Simulation summary

Si(110):H (1 H per top Si), etch step (*Si)(*SiH)2SiH + HCl(g) → (*Si)(*SiH)SiHCl + *SiH2 (HCl breaking the Si-Si chain bond), 1.25 nm² slab model / r2SCAN+rVV10 / bond length d_Si–Cl in the product for the bond formed in the reaction: 2.09 Å / bond length d_Si–H in the product for the bond formed in the reaction: 1.49 Å